Crystal & Symmetry & Functional & Bulk modulus K [GPa] \\
\hline
CdBeSe2 & Cc & r²SCAN+rVV10 & 66 \\
NbMo₃B₅ & I4₁/amd & DFT (r2SCAN) & 318 \\
Mg₁₅RuS₁₆ & Im3̄m & r²SCAN+rVV10 & 85 \\
Pt3Bi2Sb & Cmcm & DFT-PBEsol & 129 \\